Computed values

DFT (r2SCAN) predicts that calcium strontium oxide (Ca₂SrO₃) (P3̄m1, trigonal) has a hole effective mass (harmonic mean over directions) of 0.882 m_0, a Voigt–Reuss–Hill shear modulus of 72.18 GPa, a Hill Young's modulus E_H of 176.9 GPa, a second-order elastic constant C11 of 199.1 GPa and a second-order elastic constant C12 of 59.71 GPa.
DFT (r2SCAN) predicts that IrPTe (Pca2₁, orthorhombic) has a hole effective mass (harmonic mean over directions) of 0.427 m_0.
DFT (r2SCAN) gives Ca4As2ClBr (P2/m) a hole effective mass (harmonic mean over directions) of 0.664 m_0.
WC predicts that MgSnN2 (I41/amd) (remark: doubtful) has a hole effective mass (harmonic mean over directions) of 0.885 m_0.
rVV10 gives Al₇As₂Sb₅ (R3m, rhombohedral) a hole effective mass (harmonic mean over directions) of 0.193 m_0.
v2-sregTM gives Cd₃Zn₃S₂Se₄ (P3m1, trigonal) a hole effective mass (harmonic mean over directions) of 0.349 m_0.
DFT (PBEsol) predicts that Zn2TeSe (Cm) has a hole effective mass (harmonic mean over directions) of 0.310 m_0, a Voigt–Reuss–Hill shear modulus of 8.78 GPa, a Hill Young's modulus E_H of 24.41 GPa, a highest Γ-point phonon frequency of the simulation cell of 236.7 cm⁻¹, an energy relative to the composition-weighted average of ZnSe and ZnTe in their I4/m forms of 19.65 meV/atom and an isotropic Poisson ratio (VRH) of 0.391.
DFT (r2SCAN) gives barium indium oxide (BaIn₂O₄) (Fd3̄m, cubic) (remark: doubtful) a hole effective mass (harmonic mean over directions) of 4.242 m_0.
r²SCAN+D3(BJ)-ATM predicts that GaAsO3 (R3m) has a hole effective mass (harmonic mean over directions) of 1.604 m_0.
MVS gives barium thiosilicate (Ba₂SiS₄) (P2₁/m, monoclinic) (remark: doubtful) a hole effective mass (harmonic mean over directions) of 0.886 m_0.
mTASK gives Ga₂SSeTe (Cm, monoclinic) a hole effective mass (harmonic mean over directions) of 0.673 m_0.
DFT (r2SCAN) predicts that CaHg2Zn2S5 (R3m) has a hole effective mass (harmonic mean over directions) of 0.406 m_0.
r²SCAN+D3(BJ)-ATM gives Na₂NbO₃F (I4mm, tetragonal) a hole effective mass (harmonic mean over directions) of 1.611 m_0.
DFT (PBEsol) gives beryllium mercury magnesium selenide (BeHgMg₂Se₄) (R3m, rhombohedral) a hole effective mass (harmonic mean over directions) of 0.281 m_0, a Voigt–Reuss–Hill shear modulus of 15.75 GPa, a Hill Young's modulus E_H of 42.92 GPa, a second-order elastic constant C11 of 71.96 GPa and a second-order elastic constant C12 of 36.90 GPa.
GAM predicts that barium strontium cadmium bromide (BaSrCdBr₆) (Imm2, orthorhombic) (remark: doubtful) has a hole effective mass (harmonic mean over directions) of 1.119 m_0.
DFT-LDA gives hafnium platinum nickel germanide (Hf₂PtNiGe₂) (P4̄m2, tetragonal) (remark: doubtful: the gap is so narrow that the bands may be inverted) a hole effective mass (harmonic mean over directions) of 0.426 m_0.
rVV10 gives CaPb₂BrCl₅ (Cm, monoclinic) a hole effective mass (harmonic mean over directions) of 2.227 m_0, a Voigt–Reuss–Hill shear modulus of 9.10 GPa, a Hill Young's modulus E_H of 24.18 GPa, a highest Γ-point phonon frequency of the simulation cell of 239.2 cm⁻¹, an energy relative to the composition-weighted average of CaPb₂Br₆ and CaPb₂Cl₆ in their C2/m forms of 1.697 meV/atom and an isotropic Poisson ratio (VRH) of 0.329.
DFT (r2SCAN) predicts that CsKCaBrI₃ (Imm2, orthorhombic) (remark: doubtful) has a hole effective mass (harmonic mean over directions) of 1.919 m_0.
DFT (r2SCAN) predicts that HgBiOTe (C2, monoclinic) (remark: doubtful: the gap is so narrow that the bands may be inverted) has a hole effective mass (harmonic mean over directions) of 0.583 m_0.
optB86b-vdW predicts that CaThF6 (Fm-3m) (remark: doubtful) has a hole effective mass (harmonic mean over directions) of 2.080 m_0.
HISS gives Ag₂SnSSe₂ (Cmc2₁, orthorhombic) (remark: doubtful) a hole effective mass (harmonic mean over directions) of 1.221 m_0.
DFT (r2SCAN) gives InAl2PAs2 (I-4m2) a hole effective mass (harmonic mean over directions) of 0.248 m_0.
DFT (r2SCAN) gives ordered Al₀.₅Ga₀.₅P₀.₅Sb₀.₅ (Cc, monoclinic) a hole effective mass (harmonic mean over directions) of 0.234 m_0, a highest Γ-point phonon frequency of the simulation cell of 425.4 cm⁻¹ and an energy relative to the composition-weighted average of Al₂PSb and Ga₂PSb in their I4̄2d forms of 3.359 meV/atom.
rMGGAC gives IrTeCl (P3m1, trigonal) a hole effective mass (harmonic mean over directions) of 1.128 m_0.